DFT results

PBEsol gives Sr2CaTe3 (P-3m1, No. 164) a volume per atom of 34.5 Å3/atom.
HSE06 predicts that HfCuGeSi (P4/nmm, No. 129) has a compression modulus of 134 GPa.